Simulation summary

crystal, symmetry, case, theory, electron effective mass m* [m0]
Cd2ZnS2Te, "Imm2, no. 44", -, HSE12+SOC, 0.15
CsCaSbCl6, "P312, no. 149", -, optPBE-vdW, 1.24
BaZrNb2O8, P-3m1, -, DFT (r2SCAN), 0.99
BaSrSO, "I-4m2, no. 119", -, r2SCAN+rVV10, 0.47
K3Mg2ZnAs3O12, "C2, no. 5", -, DFT (r2SCAN), 0.51
K3CdH5, "I4/mcm, no. 140", -, DFT-PBEsol, 0.57
At2Br, C2, "sheet, 4 layers", r2SCAN+D3(BJ), 0.56
Fr2Tl3I5, "C2/m, no. 12", -, r2SCAN+D3(BJ)-ATM, 0.91
ZnHfO3, "Pnma, no. 62", -, DFT (r2SCAN), 0.37
RaGa2Br6, "R3, no. 146", -, r2SCAN+D3(BJ)+SOC, 1.28
Y2TaNbN4O2, "Pm, no. 6", -, DFT-PBEsol, 1.06
RhPCl2, "P3m1, no. 156", -, r2SCAN+D3(BJ), 0.63
NaCuCd4In2S8, "Amm2, no. 38", -, WC, 0.09
gamma-H4NBr, "P4/nmm, no. 129", "two-dimensional crystal, 2-layer slab", r2SCAN+D3(BJ), 0.44
KCuTe, "P-6m2, no. 187", -, r2SCAN+SOC, 0.13
ScZrTaO6, "P42nm, no. 102", -, DFT (r2SCAN), 1.48